Simulation summary

tetragonal Co₂MgNi₂Zr (P-4m2) (2/2 superlattice) was studied in HSE (remark: doubtful: the cells may be in different spin or electronic states, so their differences needn't come from the stated change), where its DOS within ~0.4 eV of EF equals 0.398 states/eV per atom, its spin polarization near the Fermi level equals -5.17 % and its maximum site-projected spin moment equals 1.599 μ_B. Within PBEsol+SOC, L10 PtV is found to have a DOS within ~0.4 eV of EF of 0.831 states/eV per atom. Mg2Au4AlGa (P-6m2) (2 + 2 superlattice) was studied in PBEsol+D3(BJ) (remark: doubtful: differences from other cells or methods may come from unequal k-meshes, smearings or other settings), where its DOS within ~0.4 eV of EF equals 0.204 states/eV per atom. tetragonal ordered Sr₀.₅Ca₀.₅Pt₂Sb₂ (P4mm) (1/1 superlattice) was studied in DFT-LDA, where its DOS within ~0.4 eV of EF equals 0.470 states/eV per atom. Within r2SCAN+SOC, trigonal CNbTi (P3m1) (1/1 superlattice) is found to have a DOS within ~0.4 eV of EF of 0.745 states/eV per atom. Within r²SCAN, tetragonal Ag₂LaPb₂ (I4/mmm) is found to have a DOS within ~0.4 eV of EF of 0.317 states/eV per atom. Within GGA-PBEsol, monoclinic BCY₁₀ (P2/m) (1/1 superlattice) is found to have a DOS within ~0.4 eV of EF of 1.339 states/eV per atom. Within rev-vdW-DF2, HfInN2 (P4/mmm) (1 + 1 superlattice) is found to have a DOS within ~0.4 eV of EF of 0.276 states/eV per atom. Within DFT-LDA, V3Ni (Pm-3n) is found to have a DOS within ~0.4 eV of EF of 1.345 states/eV per atom. rhombohedral NaS₂Tm (R-3m) was studied in GGA-PBEsol, where its DOS within ~0.4 eV of EF equals 1.736 states/eV per atom, its spin polarization near the Fermi level equals -88.50 % and its maximum site-projected spin moment equals 1.649 μ_B. Within r²SCAN, beta-Ti is found to have a DOS within ~0.4 eV of EF of 2.179 states/eV per atom. Within HSE, Ti2Co2SiGe (Pmc21) (4 + 4 superlattice) is found to have a DOS within ~0.4 eV of EF of 0.465 states/eV per atom. orthorhombic NiRh₂W (Amm2) was studied in r²SCAN (remark: doubtful: the average over energy may be far from the value at the Fermi level itself, and can even change the other way), where its DOS within ~0.4 eV of EF equals 0.693 states/eV per atom. Within HSE, monoclinic CuHf₂Pd (P2₁/m) (2/2 superlattice) is found to have a DOS within ~0.4 eV of EF of 0.410 states/eV per atom. Within MS-B86bl, hexagonal Ni₂Ru₃Y (P6/mmm) is found to have a DOS within ~0.4 eV of EF of 1.100 states/eV per atom. hexagonal AgAl (P-6m2) (3/3 superlattice) was studied in HSE, where its DOS within ~0.4 eV of EF equals 0.345 states/eV per atom. Within GGA-PBEsol, orthorhombic Mo₆Nb₄TaTi (Cmmm) (1/1 superlattice) is found to have a DOS within ~0.4 eV of EF of 0.860 states/eV per atom. Within DFT-LDA, tetragonal AuCdTi₄ (P4/mmm) (1/1 superlattice) is found to have a DOS within ~0.4 eV of EF of 0.866 states/eV per atom. Within SOGGA, trigonal CrN₄WZn₂ (P3m1) (2/2 superlattice) is found to have a DOS within ~0.4 eV of EF of 0.136 states/eV per atom. tetragonal OSTe₂U₂ (P-4m2) (1/1 superlattice) was studied in r²SCAN, where its DOS within ~0.4 eV of EF equals 0.542 states/eV per atom, its spin polarization near the Fermi level equals 91.51 % and its maximum site-projected spin moment equals 2.077 μ_B. Within r2SCAN+SOC, rhombohedral AlAu₂Sc₄Zn (R-3m) is found to have a DOS within ~0.4 eV of EF of 0.736 states/eV per atom. Within GGA-PBEsol, orthorhombic ordered Hf₀.₂₅Zr₀.₂₅Ti₀.₅Ge₂ (Pmm2) (1/1 superlattice) is found to have a DOS within ~0.4 eV of EF of 0.347 states/eV per atom. Within GGA-PBEsol, Ti3Si (Pmmn) (remark: doubtful: the average over energy may be far from the value at the Fermi level itself, and can even change the other way) is found to have a DOS within ~0.4 eV of EF of 0.920 states/eV per atom. rhombohedral Mo₂Nb₃Ti₂ (R-3m) was studied in GGA-PBEsol, where its DOS within ~0.4 eV of EF equals 1.181 states/eV per atom.